Simulation summary

Ag at the [1-100](11-23) STGB in hcp Ru (tilt axis [1-100], boundary plane (11-23)), most stable site, solute coverage of 1 atom per 0.83 nm² | r2SCAN meta-GGA | shortest Ag-Ru distance from the solute: 2.73 Å | net atomic charge of the Ag solute (Bader): -0.07 e | V_Voronoi of the Ag solute: 16.2 Å^3